Computed values

triniobium aluminide [Pm3̄n], freestanding 0.46-nm-thick (100)-oriented thin film, 3 atomic planes ending in Al/Nb at each surface, along whichever <100> direction in the film plane conducts better, 300 K by RPBE on rescaled r²SCAN geometries (remark: not checked against measurements; functionals differ widely on its moments) => width-normalized ballistic conductance at ΔEF = -0.2 eV 2.87 G₀/nm, width-normalized ballistic conductance at ΔEF = -0.1 eV 3.79 G₀/nm, width-normalized ballistic conductance at ΔEF = +0.1 eV 4.36 G₀/nm, width-normalized ballistic conductance at ΔEF = +0.2 eV 3.96 G₀/nm